| compound | symmetry | case | theory | remark | result |
|---|---|---|---|---|---|
| hafnon (hafnium silicate) | - | Zr hopping between interstitial positions, path: the lowest for long-range travel along one line, charge +4 | r2SCAN | a rival form or path lies close; not checked against measurements | migration volume (positive if pressure raises the barrier) 1.7 Å³; slope of the migration barrier with tensile biaxial strain in the (001) plane -319 meV/%; slope of the migration barrier with tensile strain under uniaxial stress along [100] -151 meV/% |
| rhombohedral LaAlO3 | R-3c | As migration by the interstitial mechanism, path: the lowest for long-range travel, charge -1 | PBEsol | rough, as the host's stress is far from linear; depends on the cell's size; a rival form or path lies close; not checked against measurements | migration volume (positive if pressure raises the barrier) 7.2 Å³; slope of the migration barrier with tensile biaxial strain in the (001) plane -80 meV/%; slope of the migration barrier with tensile strain under uniaxial stress along [100] (minimum over orientations) -171 meV/%; slope of the migration barrier with tensile strain under uniaxial stress along [100] (maximum over orientations) 71 meV/% |
| indium phosphide | - | Ta hopping between interstitial positions, path: the lowest for long-range travel, charge +4 | PBEsol | the same calculation in r2SCAN missed its lab check | migration volume (positive if pressure raises the barrier) 5.5 Å³; slope of the migration barrier with tensile biaxial strain in the (001) plane -20 meV/%; slope of the migration barrier with tensile strain under uniaxial stress along [110] (minimum over orientations) -19 meV/%; slope of the migration barrier with tensile strain under uniaxial stress along [110] (maximum over orientations) 0 meV/% |